First-principles data

Formula  Space group  System  Method  Surface energy [J/m²]
Ge₂V  #180  (0001)-oriented surface  DFT (PBEsol)  1.79
Ba₂Pd  #62  (001)-oriented surface  r2SCAN meta-GGA  0.09